formula  space group  case  method  remark  substitution energy [eV]
rhombohedral Hf<sub>2</sub>Al<sub>2</sub>Ti<sub>2</sub>C<sub>5</sub>  R-3m, no. 166  O at the C position (5-fold site), 1/15 substitution  LDA  doubtful: it includes the strain energy of another functional's geometry  -4.84